Computed values

compound & symmetry & case & functional & remark & result \\
\hline
hexagonal Mo3 Ru4 W1 & P$\bar{6}$m2, No. 187 & - & vdW-DF-C09 & - & density of states within about 0.2 eV of the Fermi level 0.880 states/eV per atom \\
tetragonal As1 S3 Y4 & I4/mmm, No. 139 & on the lattice of Y4SbS3 & DFT (r2SCAN) & - & density of states within about 0.2 eV of the Fermi level 0.422 states/eV per atom \\
In2GaN2As & P3m1 & +1.5% shear strain between [1-100] and [11-20] & SCAN & - & density of states within about 0.2 eV of the Fermi level 0.081 states/eV per atom \\
La2Y2PSbBi2 & P2/m & +1.2% biaxial strain in the (100) plane & optB88-vdW & - & density of states within about 0.2 eV of the Fermi level 0.151 states/eV per atom \\
cubic Cu1 Pd2 Sn1 & Fm$\bar{3}$m, No. 225 & - & DFT (LDA) & - & density of states within about 0.2 eV of the Fermi level 0.374 states/eV per atom; mean Fermi velocity 9.306 10⁵ m/s \\
VPd & P4/mmm & - & DFT (PBEsol) & - & density of states within about 0.2 eV of the Fermi level 0.919 states/eV per atom; mean Fermi velocity 3.943 10⁵ m/s; shear modulus (Hill average) 105.9 GPa; Young's modulus (Hill average) 274.4 GPa; elastic constant C11 437.5 GPa; elastic constant C12 76.70 GPa \\
orthorhombic As1 Ga4 N1 P2 & Amm2, No. 38 & - & DFT (PBEsol) & - & density of states within about 0.2 eV of the Fermi level 0.094 states/eV per atom \\
TiMnSb & P4/nmm & - & DFT (r2SCAN) & - & density of states within about 0.2 eV of the Fermi level 0.451 states/eV per atom \\
monoclinic N4 Ti1 W3 & Pm, No. 6 & - & SG4 & - & density of states within about 0.2 eV of the Fermi level 0.211 states/eV per atom \\
orthorhombic Al1 In1 Mg6 & Amm2, No. 38 & - & r2SCAN+rVV10 & doubtful & density of states within about 0.2 eV of the Fermi level 0.453 states/eV per atom \\
hexagonal Se1 Ti2 & P6$_{3}$/mmc, No. 194 & -3.6% biaxial strain in the (0001) plane & DFT (LDA) & - & density of states within about 0.2 eV of the Fermi level 0.497 states/eV per atom; energy relative to the unstrained cell 29.92 meV/atom; mean in-plane stress, positive in tension -8.699 GPa \\
orthorhombic Ge1 Sc1 & Cmcm, No. 63 & +1.6% biaxial strain in the (001) plane & DFT (r2SCAN) & - & density of states within about 0.2 eV of the Fermi level 0.465 states/eV per atom; mean Fermi velocity 4.793 10⁵ m/s; energy relative to the unstrained cell 6.281 meV/atom; mean in-plane stress, positive in tension 3.106 GPa \\